First-principles data

ScZrO2N (Ibca)
functional: r2SCAN+rVV10
net magnetic moment: 0.00 μB/atom

rhombohedral Na2RuSbO6 (R-3)
functional: r2SCAN meta-GGA
net magnetic moment: 0.00 μB/atom

Mo3S4 (R-3)
functional: r2SCAN+rVV10
net magnetic moment: 0.00 μB/atom

tetragonal KBaSr4Ti4V2N12 (P4mm)
functional: r2SCAN meta-GGA
net magnetic moment: 0.00 μB/atom

triclinic NbGa3B2 (P-1)
functional: r2SCAN meta-GGA
net magnetic moment: 0.00 μB/atom

tetragonal Mo6AgC (P4/nmm)
functional: r2SCAN meta-GGA
net magnetic moment: 0.00 μB/atom

orthorhombic NiSnO3 (Cmcm)
functional: r2SCAN+U
net magnetic moment: 0.00 μB/atom

monoclinic K2Na3SiP3 (P2_1/c)
functional: LAK
net magnetic moment: 0.00 μB/atom

tetragonal Zn2ZrO4 (P4_122)
functional: r2SCAN meta-GGA
net magnetic moment: 0.00 μB/atom

cubic CuTa2Se4 (F-43m)
functional: r2SCAN+rVV10
net magnetic moment: 0.00 μB/atom

tetragonal Ti4MnIn2Al (P4/mmm)
functional: r2SCAN meta-GGA
net magnetic moment: 0.00 μB/atom

tetragonal BiCrO4 (I4_1md)
functional: r2SCAN+U
net magnetic moment: 0.00 μB/atom

tetragonal ScTi4CoPd14 (P4/mmm)
functional: DFT (PBEsol)
remark: the magnetic order is undecided
net magnetic moment: 0.06 μB/atom

tetragonal GeS2 (I-4)
functional: r2SCAN+rVV10
net magnetic moment: 0.00 μB/atom

LaPO4 (I41/a)
functional: r2SCAN meta-GGA
net magnetic moment: 0.00 μB/atom

tetragonal RuWO4N (P4_2/ncm)
functional: r2SCAN+rVV10
net magnetic moment: 0.00 μB/atom

In2MoO6 (P41)
functional: r2SCAN meta-GGA
net magnetic moment: 0.00 μB/atom

orthorhombic AlHfVO6 (Pnc2)
functional: r2SCAN meta-GGA
net magnetic moment: 0.00 μB/atom

monoclinic Zr4N5 (C2/m)
functional: r2SCAN meta-GGA
net magnetic moment: 0.00 μB/atom

orthorhombic Zn3O2 (C222_1)
functional: r2SCAN meta-GGA
net magnetic moment: 0.00 μB/atom

rhombohedral Ba5Pb2Te4 (R-3m)
functional: optB86b-vdW
net magnetic moment: 0.00 μB/atom

monoclinic Mg3Mn2N4 (Cm)
functional: r2SCAN meta-GGA
net magnetic moment: 0.00 μB/atom

SrTiO (Pmma)
functional: r2SCAN meta-GGA
net magnetic moment: 0.03 μB/atom

BC8N (Cc)
functional: r2SCAN meta-GGA
net magnetic moment: 0.00 μB/atom

tetragonal Na4CrF6 (P4/mmm)
functional: r2SCAN+U
net magnetic moment: 0.00 μB/atom

monoclinic FeCoAl3 (P2/m)
functional: r2SCAN meta-GGA
remark: the magnetic order is undecided
net magnetic moment: 0.43 μB/atom

orthorhombic Zr4PtGa3 (Amm2)
functional: r2SCAN meta-GGA
net magnetic moment: 0.00 μB/atom

monoclinic LaSnTaO6 (P2_1/c)
functional: r2SCAN meta-GGA
net magnetic moment: 0.00 μB/atom

NaLi4Sc6Cr3O6(CO3)10 (P1)
functional: r2SCAN meta-GGA
net magnetic moment: 0.00 μB/atom

Bi2IrSe5 (P-1)
functional: r2SCAN+rVV10
net magnetic moment: 0.00 μB/atom

triclinic Au2MoCO6 (P-1)
functional: r2SCAN+rVV10
net magnetic moment: 0.01 μB/atom

monoclinic Re2PCl13 (P2_1/m)
functional: r2SCAN+rVV10
net magnetic moment: 0.00 μB/atom